DFT results

Calculations on monoclinic ordered Na<sub>0.5</sub>Li<sub>1.5</sub>RhO<sub>3</sub> (C2/m, no. 12) with r2SCAN meta-GGA (remark: the magnetic order is undecided) yield a net magnetic moment μ of 0.17 μB per atom.